DFT results

| Formula | Case | Functional | Remark | Result |
|---|---|---|---|---|
| antiparallel bilayer of GaSe-type InS on ZrSe2 in AbC CbbC stacking | anion positions in capital letters, lowest plane first, strained to remove the lattice mismatch | optB86b-vdW | not checked against measurements | electrostatic potential step (vacuum above minus below) 89.3 mV |
| ZrS2 under ZrSSe (Se-Zr-S from the bottom), AbC AcB-stacked bilayer | anion positions in capital letters, lowest plane first, strained to remove the lattice mismatch | rev-vdW-DF2 | not checked against measurements | electrostatic potential step (vacuum above minus below) 86.7 mV; interlayer shear mode of rigid layers 16.2 cm-1; interlayer breathing mode of rigid layers 38.0 cm-1 |
| bilayer of GaSe-type GaInSe2 (Se-In-Ga-Se from the bottom) on ZrSe2 in AbC CaaC stacking | anion positions in capital letters, lowest plane first, strained to remove the lattice mismatch | optB86b-vdW | not checked against measurements | electrostatic potential step (vacuum above minus below) 351.5 mV |
| a bilayer of MoSiGeN4 (N-Ge-N-Mo-N-Si-N from the bottom) on MoSi2N4 in AbBcBbA BcCaCcB stacking | sites lettered from the bottom, anions in capitals, strained to a common lattice | HSE06-D3(BJ) on r2SCAN+rVV10 geometries | not checked against measurements | electrostatic potential step (vacuum above minus below) 724.3 mV |
| monolayer of CdCl2 stacked on an identically oriented SnSe2 monolayer in the AbC BcA arrangement | anion positions in capital letters, lowest plane first, strained to remove the lattice mismatch | rev-vdW-DF2 | not checked against measurements | electrostatic potential step (vacuum above minus below) 57.0 mV; interlayer shear mode of rigid layers 14.0 cm-1; interlayer breathing mode of rigid layers 28.3 cm-1 |
| bilayer of α-In2Se3-type Al2Te3 (fourfold side down) in AbBcA CbBaC stacking | stacking written from the bottom layer up, anion sites capitalized | optB86b-vdW | not checked against measurements; rough, as the gap is nearly or fully closed | electrostatic potential step (vacuum above minus below) -2098.4 mV; interlayer shear mode of rigid layers 12.1 cm-1; interlayer breathing mode of rigid layers 21.0 cm-1 |
| parallel bilayer of H-WTe2 on SnS2 in AbC AbA stacking | anion positions in capital letters, lowest plane first, strained to remove the lattice mismatch | HSE06-D3(BJ) on r2SCAN+rVV10 geometries | not checked against measurements; rough at this method's coarser settings | electrostatic potential step (vacuum above minus below) 53.5 mV |
| HfSSe/ZrS2 heterobilayer (HfSSe on top, ordered S-Hf-Se from the bottom) at the midpoint between the AbC AbC and AbC BcA stackings | anion positions in capital letters, lowest plane first, strained to remove the lattice mismatch | HSE06-D3(BJ) on r2SCAN+rVV10 geometries | not checked against measurements | electrostatic potential step (vacuum above minus below) -27.1 mV |
| ZrSSe/ZrSe2 heterobilayer (ZrSSe on top, ordered Se-Zr-S from the bottom) at the midpoint between the AbC AcB and AbC BaC stackings | anion positions in capital letters, lowest plane first, strained to remove the lattice mismatch | optB86b-vdW | not checked against measurements | electrostatic potential step (vacuum above minus below) 45.9 mV |
| SnS2 under PtSSe (S-Pt-Se from the bottom), AbC CaB-stacked bilayer | anion positions in capital letters, lowest plane first, strained to remove the lattice mismatch | rev-vdW-DF2 | not checked against measurements | electrostatic potential step (vacuum above minus below) 642.7 mV |
| CdI2-structured ZnBr2 homobilayer in antiparallel AbC AcB stacking | stacking written from the bottom layer up, anion sites capitalized | HSE06-D3(BJ) on r2SCAN+rVV10 geometries | not checked against measurements | electrostatic potential step (vacuum above minus below) 0.9 mV |
| AbC BcA-stacked SnSSe/ZrS2 heterobilayer with SnSSe on top, ordered Se-Sn-S from the bottom | anion positions in capital letters, lowest plane first, strained to remove the lattice mismatch | rev-vdW-DF2 | not checked against measurements | electrostatic potential step (vacuum above minus below) -368.0 mV; interlayer shear mode of rigid layers 12.6 cm-1; interlayer breathing mode of rigid layers 33.7 cm-1 |
| bilayer of GaSe-type Ga2SeTe (Se-Ga-Ga-Te from the bottom) in AbbA CaaC stacking | stacking written from the bottom layer up, anion sites capitalized | HSE06-D3(BJ) on r2SCAN+rVV10 geometries | not checked against measurements | electrostatic potential step (vacuum above minus below) 677.9 mV |
| bilayer of SnSSe (S-Sn-Se from the bottom) on SnSSe (Se-Sn-S from the bottom) in AcB CaB stacking | stacking written from the bottom layer up, anion sites capitalized | optB86b-vdW | not checked against measurements | electrostatic potential step (vacuum above minus below) -34.7 mV; interlayer shear mode of rigid layers 19.4 cm-1; interlayer breathing mode of rigid layers 29.3 cm-1; mean electrostatic potential at the upper layer's atoms minus the lower's -37.4 mV |
| bilayer of α-In2Se3-type In2Te3 (fourfold side down) in AbBcA BcCaB stacking | stacking written from the bottom layer up, anion sites capitalized | optB86b-vdW | not checked against measurements; rough, as the gap is nearly or fully closed; a layer's own planes slip at some shifts, so it may keep its form only by symmetry | electrostatic potential step (vacuum above minus below) -1417.7 mV; interlayer shear mode of rigid layers 13.5 cm-1; interlayer breathing mode of rigid layers 17.9 cm-1 |
| a bilayer of H-WSTe (S-W-Te from the bottom) midway between AbA BcB and AbA CaC stacking | sites lettered from the bottom, anions in capitals | optB86b-vdW | not checked against measurements; rough, as the gap is nearly or fully closed | electrostatic potential step (vacuum above minus below) 2604.6 mV |
| antiparallel bilayer of H-WTe2 on ZrS2 in AbC AcA stacking | anion positions in capital letters, lowest plane first, strained to remove the lattice mismatch | rev-vdW-DF2 | not checked against measurements; rough, as the gap is nearly or fully closed | electrostatic potential step (vacuum above minus below) 550.0 mV; interlayer shear mode of rigid layers 19.3 cm-1; interlayer breathing mode of rigid layers 35.1 cm-1 |
| bilayer of α-In2Se3-type Al2Se3 (fourfold side down) in AbBcA CbBaC stacking | stacking written from the bottom layer up, anion sites capitalized | optB86b-vdW | not checked against measurements; rough, as the gap is nearly or fully closed | electrostatic potential step (vacuum above minus below) -3316.5 mV; interlayer shear mode of rigid layers 13.2 cm-1; interlayer breathing mode of rigid layers 25.9 cm-1 |
| bilayer of GaSe-type GaInSe2 (Se-Ga-In-Se from the bottom) on SnSe2 in AbC BaaB stacking | anion positions in capital letters, lowest plane first, strained to remove the lattice mismatch | HSE06-D3(BJ) on r2SCAN+rVV10 geometries | not checked against measurements | electrostatic potential step (vacuum above minus below) -278.1 mV |
| bilayer of PtSSe (S-Pt-Se from the bottom) midway between AbC AcB and AbC BaC stacking | stacking written from the bottom layer up, anion sites capitalized | HSE06-D3(BJ) on r2SCAN+rVV10 geometries | not checked against measurements | electrostatic potential step (vacuum above minus below) 1414.9 mV |
| bilayer of GaSe-type Ga2SSe (Se-Ga-Ga-S from the bottom) on HfS2 in AbC AccA stacking | anion positions in capital letters, lowest plane first, strained to remove the lattice mismatch | HSE06-D3(BJ) on r2SCAN+rVV10 geometries | not checked against measurements | electrostatic potential step (vacuum above minus below) -199.7 mV |
| 4-layer GaS in the AbbA-BccB-AbbA-BaaB stacking order | stacking written from the bottom layer up, anion sites capitalized | HSE06-D3(BJ) on r2SCAN+rVV10 geometries | not checked against measurements | electrostatic potential step (vacuum above minus below) 0.5 mV; out-of-plane 2D polarization (positive upward) 0.004 pC/m |
| bilayer of α-In2Se3-type Ga2Te3 (fourfold side down) in AbBcA AbBcA stacking | stacking written from the bottom layer up, anion sites capitalized | rev-vdW-DF2 | not checked against measurements; rough, as the gap is nearly or fully closed; a layer's own planes slip at some shifts, so it may keep its form only by symmetry | electrostatic potential step (vacuum above minus below) -839.0 mV |
| bilayer of GaSe-type GaInS2 (S-Ga-In-S from the bottom) on SnSe2 in AbC BccB stacking | anion positions in capital letters, lowest plane first, strained to remove the lattice mismatch | HSE06-D3(BJ) on r2SCAN+rVV10 geometries | not checked against measurements | electrostatic potential step (vacuum above minus below) -351.1 mV |